Computed values

crystal; case; functional; remark; result
the reaction Zn(C2H5)(acac)* → Zn(acac)* + C2H5* on Cu(111); acac: acetylacetonate; rev-vdW-DF2; this method puts whole depositions too far uphill; reaction energy relative to isolated adsorbed species, without coadsorbate interactions 0.07 eV
hydroxylated m-HfO2(001) surface at a bridging OH coverage of 7.6 nm⁻²; "band of the bend of OH bonded to two Hf (the highest in wavenumber of 5 such; one mode per cell) at the reacting site after the step O-H* + HfCl4 → O-HfCl3* + HCl, cell area 1.1 nm²"; rev-vdW-DF2; "not checked against measurements; the product may have lower forms"; infrared intensity I⊥ (per cell, field perpendicular to the surface plane) 0.1 km/mol